First-principles data

Calculations on the reaction HfCl4 → HfCl3* + Cl* at a full inhibitor layer of butanethiol (bound by BuSH → C4H9* + S* + ½ H2; 2.7 per nm²) on clean (110) surface of tungsten (1.48 nm² cell) with r2SCAN+rVV10 (remark: the inhibitors move aside, over an unknown barrier) yield a reacting Hf-Cl distance at the transition state of 3.63 Å and a reacting Cl-W distance at the transition state of 2.48 Å. With r2SCAN with HSE06 band edges, we obtain for substitutional W on the Si site (W$_{\mathrm{Si}}$) in 4H-SiC (P6$_3$mc, No. 186) (on the 2a site with 4 C neighbours at a mean 1.88 Å) (remark: such peaks were too low in GaN) an emission peak if radiative (hole capture at charge 0) of 1.45 eV. Calculations on the gas-phase reaction SiH3(NHtBu) → SiH3 + NHtBu with CCSD(T)//PBE0-D3(BJ) (remark: not checked against measurements) yield a bond dissociation enthalpy at 298 K of 401.4 kJ/mol. With r2SCAN+rVV10, we obtain for SrHfO$_3$ in the perovskite structure with 1 Nb and 1 N substituting for Hf and O, respectively, per 8 f.u. (lowest arrangement found, stress-free, space group P1) (remark: not checked against measurements) a share of O in the conduction band edge of 0.10. With HSE06, we obtain for Cl on O's site in amorphous Ga-Zn oxide (Ga:Zn = 1:1) (at an O site originally bonded to Ga at 1.83 Å, Ga at 1.84 Å, Zn at 1.98 Å) (remark: a learned potential made the glass; not checked against measurements; one site in one model) a reaction energy of filling the O vacancy (negative if favourable) (from ½Cl2, charge 0 when empty and +1 when filled, Fermi level at the conduction band minimum) of -1.17 eV and a reaction energy of filling the O vacancy (negative if favourable) (from ½Cl2, charge +2 when empty and +1 when filled, Fermi level at the conduction band minimum) of -3.15 eV. With DD-PBE0 on HSE06 geometries, we obtain for substitutional As on the Si site (As$_{\mathrm{Si}}$) in beta-Si$_3$N$_4$ (charge -2, spin 1/2, about C1 symmetry, nucleus: Si with 4 N at 1.71 to 1.77 Å, 3.11 Å from the atom with the most spin) (remark: this charge is never the stable one; the isotropic part lacks core polarization) an isotropic ²⁹Si hyperfine coupling a of -16.2 MHz and an axial ²⁹Si hyperfine coupling b (A∥ = a + 2b) of -1.04 MHz. With r2SCAN+rVV10, we obtain for a lone Al atom on free-standing graphene with a divacancy edge-decorated by one H per rim atom (4 rim atoms) (at the transition state for passing through) a distance from the sheet's mid-plane of 0.75 Å, a Bader charge of Al of 1.85 e, a Hirshfeld moment of Al of 0.54 μB, a net spin moment of 1 μB, a shortest Al-C distance of 1.98 Å and a deformation energy of the sheet of 3.10 eV. With r2SCAN ΔSCF on HSE06 geometries, we obtain for an N atom (bonded to 1 Al at 1.91 Å and 3 Ga at 1.94 to 1.97 Å; 3.2 Å from the defect's centre; 6.1 Å into the Al0.25Ga0.75N from the interface at the N face (000-1) of Al0.25Ga0.75N) at an N vacancy (charge +1; 6.1 Å into the Al0.25Ga0.75N from the interface at the N face (000-1) of Al0.25Ga0.75N) in a stack of Al$_2$O$_3$ on (0001) Al$_{0.25}$Ga$_{0.75}$N (remark: atoms' shifts narrowly missed their lab check; one small model of the interface; the glass has partly ordered) a core-level N 1s binding-energy shift (relative to the same atom without the defect) of 0.41 eV. Calculations on 2D SnS (monolayer, SnS prototype) (at +2% strain along the zigzag axis with the other axis held, uniform polarization reversal at fixed lattice) with HSE06 on r2SCAN+rVV10 geometries (remark: not checked against measurements; not at this method's own saddle) yield a switching barrier of 85.48 meV per 4-atom cell. Calculations on a substrate-free ultrathin film of anatase-type TiO$_2$ (parent space group I41/amd, (101) orientation, 4 cation layers) (2×1 cell, with 1 NH3 taken up on each face per 39 Å² cell) with PBEsol on r2SCAN+rVV10 geometries (remark: not checked against measurements; sensitive to the arrangement of H) yield a magnitude of the difference between its faces' vacuum levels of 0.03 eV. Calculations on (CH3)3CN adsorbed on Si-terminated tetragonal MoSi2(112) precovered with 16.9 Si per nm² (1.24 nm² cell) with rev-vdW-DF2 (remark: the surface itself rearranges; the layer rearranges into a lower form than its reference) yield a shortest bond from adsorbate N to surface Si of 1.78 Å, a longest C-C bond length within the adsorbate of 1.54 Å and a C-N bond length within the adsorbate of 1.52 Å. Calculations on MoOF4 adsorbed on Cu$_2$O(100) with 5.6 bridging OH/nm² (model of native copper oxide) (1.43 nm² cell, gas at 10 Pa) with transition-state theory on rev-vdW-DF2//r2SCAN+rVV10 (remark: not checked against measurements; an electron probably moves on adsorption) yield a log10 of the equilibrium fractional coverage by the intact molecule, ignoring reactions (250 °C) of -1.3.